Compound & Symmetry & Case & Theory & Remark & Result \\
\hline
the reaction CH2C(CH2)NH* → CH2C(CH2)N* + H* on Hf/N-terminated HfN(100) & - & - & harmonic transition-state theory on RPBE//rev-vdW-DF2 & - & log10 of the forward rate constant in s⁻¹ at 200 °C -2.6; log10 of the forward rate constant in s⁻¹ at 300 °C 0.1; log10 of the forward rate constant in s⁻¹ at 400 °C 2.1; common logarithm of the rate constant of the back reaction in s⁻¹ per site, at 300 °C and unit coverages 0.3 \\
rhombohedral indium gallium zinc oxide & R3m, no. 160 & Ga-site Ag, ordered cell, neutral defect & PBEsol & its small supercell probably lowers the symmetry & on-site spring constant k$_{min}$ of silver in the most compliant direction 12.8 eV/Å²; Ag self-force constant in the principal direction of intermediate stiffness 12.8 eV/Å²; largest eigenvalue of the on-site force-constant matrix of Ag 29.7 eV/Å² \\
unsupported w-ZnO(0001) film (P6_3mc, 10 cation layers) & - & 2×2 supercell of area 36 Å², with 1 O²⁻ transferred across the film from its negative to its positive face & LDA on r2SCAN+rVV10 geometries & not checked against measurements; the relaxation didn't fully converge; unsure, as the film's gap is nearly or fully closed in r2SCAN+rVV10 & surface energy γ (mean of both faces) 1.6 J/m2; formation energy E$_f$ with respect to bulk wurtzite (P63mc) 185.9 meV per cation; (E − E$_{bare}$)/N for N charge pairs placed on the film's surfaces -0.980 eV; vacuum level offset ΔE$_{vac}$ (positive polar face minus negative polar face) -0.06 eV \\
dissociative loss of Cl from Al(N(CH$_3$)$_2$)3Cl* to Al(N(CH$_3$)$_2$)3* + Cl* on Al-terminated ZrAl$_3$(110) of D0₂₃ type & - & - & rev-vdW-DF2 & - & r(Al···Cl) of the scissile bond in the transition structure 2.81 angstrom; absolute value of the transition-state imaginary frequency, frozen slab 76 cm-1; net adsorbate charge at the transition state from Bader analysis -1.31 e; zero-point vibrational energy correction to the forward reaction barrier -0.06 eV \\